Task: estimate the vdW-DF2 result for tetragonal Al$_3$Ni$_4$MgCa$_2$ (P$\bar{4}$m2).
Answer: electronic density of states near the Fermi level (within about 0.2 eV) 0.575 states/eV per atom